Computed values

Task: estimate the r2SCAN+rVV10 with HSE06 band edges result for single-layer MoTe₂/HfN (100) (remark: this method failed a lab check: a barrier's change between two contacts, against spectra).
Answer: n-type barrier height 0.515 eV and p-type barrier height 0.861 eV